{"compound": "Cr1 Si2", "space_group": "#139", "system": "Ge at infinite dilution", "method": "r²SCAN", "enthalpy of solution of Ge substituting for Si [eV]": 0.62, "Si-site substitutional solution enthalpy of Ge at solute saturation [eV]": 0.62, "volume change per Ge atom substituting for Si [Å^3]": 2.9}